Computed values

Co₃Cr (No. 187) by r2SCAN => theoretical density 8.81 g/cm³, energy above the lowest-energy combination of other phases 243 meV per atom, atomization energy per atom 4.17 eV atom⁻¹, DOS at E_F 0.94 per eV per atom
AsPd₅Zn (No. 123) by r2SCAN => theoretical density 10.37 g/cm³, energy above the lowest-energy combination of other phases -11 meV per atom, atomization energy per atom 3.98 eV atom⁻¹, DOS at E_F 0.31 per eV per atom
AgS₂Sc (No. 160) by r2SCAN => theoretical density 4.32 g/cm³, energy above the lowest-energy combination of other phases -8 meV per atom, atomization energy per atom 4.62 eV atom⁻¹
As₂CuGa₃Se₂ (No. 115) by r2SCAN => theoretical density 5.40 g/cm³, energy above the lowest-energy combination of other phases 9 meV per atom, atomization energy per atom 3.41 eV atom⁻¹
Zr2Mo2C3 (C2/m) by r2SCAN => theoretical density 7.40 g/cm³, energy above the lowest-energy combination of other phases 5 meV per atom, atomization energy per atom 7.11 eV atom⁻¹, DOS at E_F 0.44 per eV per atom
AlHfMo (No. 63) by r2SCAN => theoretical density 9.51 g/cm³, energy above the lowest-energy combination of other phases 7 meV per atom, atomization energy per atom 5.55 eV atom⁻¹, DOS at E_F 0.61 per eV per atom
HfN₄Zr₂ (No. 63) by r2SCAN => theoretical density 8.14 g/cm³, energy above the lowest-energy combination of other phases 61 meV per atom, atomization energy per atom 7.04 eV atom⁻¹
CrOF3 (P41) by r2SCAN+U => theoretical density 3.53 g/cm³, energy above the lowest-energy combination of other phases 165 meV per atom
Au₂HfIn (No. 225) by r2SCAN => theoretical density 14.93 g/cm³, energy above the lowest-energy combination of other phases 66 meV per atom, atomization energy per atom 4.34 eV atom⁻¹, DOS at E_F 0.27 per eV per atom
CoLaNSi (No. 129) by r2SCAN => theoretical density 5.59 g/cm³, energy above the lowest-energy combination of other phases 561 meV per atom, atomization energy per atom 5.08 eV atom⁻¹, DOS at E_F 0.48 per eV per atom
rock-salt lead(II) telluride by rev-vdW-DF2 => theoretical density 8.03 g/cm³, energy above the lowest-energy combination of other phases -234 meV per atom [experimental value: density = 8.16 g/cm³ (altaite, 293 K)]
BiCu₂KS₃ (No. 2) by r2SCAN+rVV10 => theoretical density 5.13 g/cm³, energy above the lowest-energy combination of other phases 43 meV per atom, atomization energy per atom 3.58 eV atom⁻¹